DFT results

Si3H8 adsorbed on Si/Ti-terminated C54-TiSi2(131) (axes a < b < c)
functional: rev-vdW-DF2
shortest bond from adsorbate Si to surface Ti: 2.63 Å
shortest bond from adsorbate Si to surface Si: 2.54 Å
shortest bond from adsorbate H to surface Ti: 1.84 Å
shortest bond from adsorbate H to surface Si: 1.70 Å
longest Si-H bond length within the adsorbate: 1.68 Å
longest Si-Si bond length within the adsorbate: 2.60 Å

SiI2CH3 adsorbed on Si-terminated TiSi(210) (axes b < c < a)
functional: rev-vdW-DF2
remark: some starts fell apart, so it may be short-lived
shortest bond from adsorbate Si to surface Ti: 2.50 Å
shortest bond from adsorbate I to surface Ti: 2.83 Å
C-H bond length within the adsorbate: 1.10 Å
C-Si bond length within the adsorbate: 1.90 Å
longest Si-I bond length within the adsorbate: 2.74 Å